Simulation summary

| Compound | System | Theory | Remark | Initial-state Zn 1s core-level shift (CLS) from the mean Zn binding energy in the defect-free film [eV] | Change in the atom's initial-state Zn 1s binding energy on introducing the defect [eV] |
|---|---|---|---|---|---|
| low-density non-crystalline InGaZnO4 (mass density 5.24 g/cm³) | Zn atom (bonded to 4 O; 2.50 Å from the defect) at an O vacancy holding two H (charge +2; as one H on metal and a hydroxyl; the missing O was bonded to 1 In, 1 Ga and 1 Zn; nearest metals Ga at 1.6 Å, Zn at 2.0 Å, Zn at 3.0 Å, In at 3.0 Å and In at 3.6 Å) | r²SCAN | not checked against measurements; a learned potential made the glass; without the cell's charged background, about 0.2 eV higher per unit of positive charge; with the core hole its sign may differ | 0.15 | 0.23 |